We ran r2SCAN + Boltzmann transport with a constant mean free path on Ge₄La₃Rh₄ (Immm) (r2SCAN structure, axes a < b < c) (remark: this method missed its lab check; so anisotropic that a polycrystal's value can lie far from the mean) and found that its ordinary weak-field Hall coefficient at 295 K (negative if electron-like) (field along a) is 9.04 ×10⁻¹⁰ m³/C, its ordinary weak-field Hall coefficient at 295 K (negative if electron-like) (field along b) is 0.099 ×10⁻¹⁰ m³/C, its ordinary weak-field Hall coefficient at 295 K (negative if electron-like) (field along c) is -3.67 ×10⁻¹⁰ m³/C and its ordinary weak-field Hall coefficient at 295 K (negative if electron-like) (averaged over directions) is 1.82 ×10⁻¹⁰ m³/C.
We ran HSE06 + Boltzmann transport with a constant relaxation time on Co₂PdSe₁₂Ta₄ (C2/m) (r2SCAN structure, axes b < a < c) (remark: the same calculation in r2SCAN missed its lab check on Hall coefficients for a constant mean free path; without dispersion, so weakly bound layers or chains may lie too far apart; its Fermi surface is small, so slight doping could change this greatly; this method found a gap on its coarse mesh, which may be false; may not be converged; so anisotropic that a polycrystal's value can lie far from the mean; numerically unsure, as it hardly conducts in one direction) and found that its ordinary weak-field Hall coefficient at 295 K (negative if electron-like) (averaged over directions) is -267 ×10⁻¹⁰ m³/C.